Cs6TcP4 (P63mc) / DFT-HSE06 / computed band gap Eg 0.00 eV
Sr2HfPt4Ga3 (P-4m2) / DFT-r2SCAN / computed band gap Eg 0.00 eV